Simulation summary

At the DFT (r2SCAN) level, Ba4Pb3Ti4Nb4O24 (P-42m) shows a formation enthalpy of -2.93 eV atom⁻¹.
According to DFT (r2SCAN), Hf2TiIr3Zn3 (Cmcm) has a magnetization M of 0.00 Bohr magnetons per atom.
According to DFT (r2SCAN), CaBe2N2 (I4/mcm) has a G-modulus of 70 GPa and a Young's modulus of elasticity of 176 GPa.
At the hybrid DFT (HSE06) level, CaSn2S2 (P-3m1) shows a computed band gap E_g of 0.90 eV.
At the r2SCAN+U level, Mn2W3O8 (P63mc) shows a magnetization M of 0.00 Bohr magnetons per atom.
According to r2SCAN+U with independent particles and r2SCAN+U's gap, Mn3Fe5O12 (R-3) (gap: own, wavelength: 589, thickness: 500) has an absorption coefficient at 589 nm of 3.40 per μm, a theoretical maximum solar cell efficiency for a film 500 nm thick of 26.9 % and an ε_∞ (IPA) of 6.23.
At the r2SCAN+rVV10 level, Ba3PdO4 (Pnma) shows a volume of 17.8 Å³/atom.
According to DFT (r2SCAN), Co3Ni12Ga (Im-3m) has a magnetization M of 0.87 Bohr magnetons per atom.